PET-OMAD-S (machine-learned potential) gives the (100) surface of zirconium gold germanide ZrAuGe2 (P4/nmm) (13.6 Å thin film) a surface energy of 1.4 J/m².

PBEsol gives the (110) surface of Fe3Pd5 (P4/mmm) (9.6 Å film) a surface energy of 2.1 J/m².

HSE06 predicts that the (110) surface of Mg3RhCu2 intermetallic (P4/mmm) (4.4 Å thin film) (remark: doubtful: it includes the strain energy of another functional's geometry) has a surface energy of 1.2 J/m².

HSE06 gives the (110) surface of AgCu7 intermetallic (P4/mmm) (5.5 Å thin film) (remark: doubtful: it includes the strain energy of another functional's geometry) a surface energy of 1.2 J/m².

r2SCAN gives the (10-11) surface of V4Cr intermetallic (R-3m) (10.3 Å thin film) a surface energy of 3.1 J/m².

r2SCAN gives the (110) surface of V2MoFe intermetallic (Fm-3m) (6.2 Å thin film) a surface energy of 3.1 J/m².

HSE06 predicts that a Ga3PAs2(010) slab (Cc) (5.9 Å thin film) has a surface energy of 0.8 J/m².

vdW-DF3-opt1 gives a HfZr2Rh2NiAl3(010) slab (Amm2) (12.1 Å thin film) (remark: doubtful: it includes the strain energy of another functional's geometry) a surface energy of 2.3 J/m².

optB86b-vdW gives the (001) surface of indium niobium oxide InNbO4 (P2/c) (5.1 Å thin film) (remark: doubtful: it includes the strain energy of another functional's geometry) a surface energy of 1.3 J/m².

optB86b-vdW predicts that a Pb2SnSeTe2(11-20) slab (P3m1) (4.4 Å thin film) (remark: doubtful: it includes the strain energy of another functional's geometry) has a surface energy of 0.4 J/m².

r2SCAN gives the (101) surface of HfMoN (P4/nmm) (8.8 Å film) a surface energy of 3.4 J/m².

HSEsol predicts that the (010) surface of calcium zirconium oxide Ca2ZrO4 (Pbam) (9.8 Å thin film) (remark: doubtful: it includes the strain energy of another functional's geometry) has a surface energy of 1.2 J/m².

HSE06 gives the (110) surface of Ir2Ni5Ga intermetallic (Fmmm) (8.3 Å thin film) (remark: doubtful: it includes the strain energy of another functional's geometry) a surface energy of 1.9 J/m².

HSE06 predicts that the (0001) surface of Sc4Co2Cu intermetallic (R-3m) (21.1 Å thin film) (remark: doubtful: it includes the strain energy of another functional's geometry) has a surface energy of 1.2 J/m².

LDA predicts that the (11-20) surface of yttrium rhodium aluminum germanide YRhAl4Ge2 (R-3m) (10.2 Å thin film) (remark: doubtful: it includes the strain energy of another functional's geometry) has a surface energy of 1.4 J/m².

HSE06 gives the (110) surface of sodium copper carbide NaCuC2 (P4/mmm) (10.5 Å thin film) a surface energy of 0.2 J/m².

Measurements on Al (Fm-3m) find a mean surface energy of 1.14 J/m² (in ultra high vacuum or helium). EAM (force field) predicts that an Al(110) slab (I4/mmm) (16.0 Å thin film) (remark: doubtful) has a surface energy of 1.0 J/m².

HSE06 predicts that the (10-10) surface of Cs3ClBr2 (P-3m1) (13.0 Å film) has a surface energy of 0.2 J/m².

PBEsol predicts that the (001) surface of plutonium antimonide PuSb (Fm-3m) (12.3 Å thin film) has a surface energy of 0.7 J/m².

PBEsol predicts that the (001) surface of iron bismuth fluoride FeBi2F8 (C2/m) (8.8 Å thin film) has a surface energy of 0.3 J/m².

HISS predicts that a Ti4AlC2S(11-20) slab (P-6m2) (6.2 Å thin film) (remark: doubtful: it includes the strain energy of another functional's geometry) has a surface energy of 2.6 J/m².

HSE06 gives the (100) surface of SrMgZnGa2 intermetallic (I-4m2) (6.5 Å thin film) (remark: doubtful: it includes the strain energy of another functional's geometry) a surface energy of 1.0 J/m².

r2SCAN gives the (11-20) surface of Au3AgZn4 intermetallic (R-3m) (6.6 Å thin film) a surface energy of 0.9 J/m².

optB88-vdW predicts that the (001) surface of HfTi5In6 (Immm) (6.3 Å film) (remark: doubtful: it includes the strain energy of another functional's geometry) has a surface energy of 1.3 J/m².

r2SCAN gives the (110) surface of Sr2MgZn (P4/mmm) (11.0 Å film) a surface energy of 0.5 J/m².

WC predicts that the (100) surface of Y8RuCu2 intermetallic (C2/m) (8.1 Å thin film) (remark: doubtful: it includes the strain energy of another functional's geometry) has a surface energy of 1.4 J/m².

optB88-vdW predicts that the (110) surface of Sc3RhGa2 intermetallic (P4/mmm) (4.6 Å thin film) (remark: doubtful: it includes the strain energy of another functional's geometry) has a surface energy of 1.5 J/m².

PBEsol gives the (110) surface of TiW8 (I4/mmm) (6.7 Å film) a surface energy of 3.6 J/m².

HSEsol gives the (110) surface of iron cobalt antimonide FeCoSb4 (P2/m) (11.2 Å thin film) (remark: doubtful: it includes the strain energy of another functional's geometry) a surface energy of 0.9 J/m².

LDA+U predicts that the (010) surface of LiMnF4 (P21/c) (11.6 Å film) (remark: doubtful: it includes the strain energy of another functional's geometry) has a surface energy of 0.7 J/m².

PBEsol gives the (100) surface of Ir2CoNi intermetallic (I-4m2) (5.4 Å thin film) a surface energy of 3.1 J/m².

SevenNet-0 (machine-learned potential) gives the (010) surface of Ag2NiGaF8 (Cmmm) (7.4 Å film) a surface energy of 0.1 J/m².